DFT results

| Crystal | Symmetry | Method | Single-crystal elastic constant C44 [GPa] | Single-crystal elastic constant C55 [GPa] | Single-crystal elastic constant C66 [GPa] | Single-crystal elastic constant C15 [GPa] | Single-crystal elastic constant C25 [GPa] | Single-crystal elastic constant C35 [GPa] |
|---|---|---|---|---|---|---|---|---|
| monoclinic Cu2Ca5 | C2/c | r2SCAN | 16.4 | 16.3 | 5.3 | -0.8 | -0.9 | -0.3 |